Calculated properties

With vdW-DF2, we obtain for MnMgO3 (space group Cmcm) (remark: not the ground state; doubtful: it includes the strain energy of another functional's geometry) a formation energy from the elements of -2.3 eV atom⁻¹.
Calculations on A15 AlMo3 (+0.75% biaxial strain in the (111) plane) with DFT (r2SCAN) yield a length of lattice vector a of 4.965 angstrom, a density of 8.545 g/cm³, an average nearest-neighbor distance of 2.553 angstrom, a shortest Mo nearest-neighbour distance of 2.482 angstrom, a maximum first-shell bond length around molybdenum of 3.058 angstrom and a strain along the (111) plane normal of -0.627 %. In experiments on unstrained AlMo3 (A15, Pm-3n), a = 4.95 Å. In experiments on unstrained AlMo3 (Pm-3n), the density is 8.2 g/cm³.
Calculations on LaGeO2Br (space group I4mm) with DFT (r2SCAN) yield a density of 5.512 g/cm³, an average nearest-neighbor distance of 2.418 angstrom, a length of lattice vector a of 3.941 angstrom, a unit-cell parameter c of 12.54 angstrom and a mean distance d_avg of the 4 nearest atoms from the Ge site of 2.164 angstrom.
Calculations on GeSi5 (space group C222) with MACE-MPA-0 (machine-learned potential) yield a V/N of 21 Å^3/atom.
Calculations on MnKFrF5 (space group Pmmm) (+3.6% shear strain between [001] and [100]) with M05-2X yield a calculated energy gap of 9.5 eV.
Calculations on AgSb2F12 (space group P-1) with r2SCAN+D3(BJ) yield a bulk modulus K of 20 GPa.
With hybrid DFT (HSE06), we obtain for VCr3Cu2S8 (space group R-3m) a formation energy from the elements of -0.9 eV atom⁻¹.
With DFT (LDA), we obtain for LaCuOTe (space group P4/nmm) (remark: doubtful: it includes the strain energy of another functional's geometry) a formation energy from the elements of -2.0 eV atom⁻¹.